Computed values

Calculations on a self-supporting film (orientation (111), thickness 3.04 nm) of zirconium mononitride (ZrN) in Fm-3m, #225 (23 atomic layers, both faces Zr-terminated) with PBEsol on rescaled r2SCAN geometries (remark: functionals differ widely on its moments; another spin state competes) yield a Fermi-level DOS per atom of 0.470 states/(eV atom).
Calculations on ZnTe (F-43m) with N on 1.56% of the Te sites (2.8×10²⁰ cm⁻³) (periodic array of neutral dopants, at the undoped r2SCAN+rVV10 lattice, no spin-orbit coupling) with LAK on r2SCAN geometries (remark: not checked against measurements; the conduction band edge is ill-defined) yield a dopant-induced shift of the lowest CBM sublevel of -0.387 eV, a fraction of conduction-band-edge spectral weight in the lowest of the split levels of 44 %, a ΔE of the second-lowest split CBM level (doped minus undoped) of 0.146 eV and a spectral weight (split conduction band edge, 2nd-lowest level) of 49 %.